Q: What does HSE06 give for LaRu2Si2N [I4/mmm] (+1.5% uniaxial strain along [110])?
A: The cell volume per atom is 15.9 A^3/atom.